Q: What does r2SCAN give for AlAuY2 (No. 38)?
A: The spectral width of the indefinite-permittivity range is 0.07 eV and the interband ε2 averaged over 800–2500 nm is 36.

Task: estimate the r2SCAN result for Zn5PdIr (No. 123).
Answer: spectral width of the indefinite-permittivity range 0.00 eV and interband ε2 averaged over 800–2500 nm 22

Q: What does r2SCAN give for Al2Au3La (No. 65)?
A: The spectral width of the indefinite-permittivity range is 0.00 eV and the interband ε2 averaged over 800–2500 nm is 23.

Task: estimate the r2SCAN result for Y6Zn2Bi (Immm).
Answer: spectral width of the indefinite-permittivity range 0.00 eV and interband ε2 averaged over 800–2500 nm 37

Task: estimate the r2SCAN+U result for NiYBaO4 (No. 107).
Answer: spectral width of the indefinite-permittivity range 0.15 eV and interband ε2 averaged over 800–2500 nm 4.9

Task: estimate the r2SCAN result for AcNiGa2 (Cmmm).
Answer: spectral width of the indefinite-permittivity range 0.00 eV and interband ε2 averaged over 800–2500 nm 31

Q: What does r2SCAN give for PuGa4 (Imma)?
A: The spectral width of the indefinite-permittivity range is 0.00 eV and the interband ε2 averaged over 800–2500 nm is 67.

Task: estimate the r2SCAN result for ZnPd2Ba2 (No. 71).
Answer: spectral width of the indefinite-permittivity range 0.00 eV and interband ε2 averaged over 800–2500 nm 23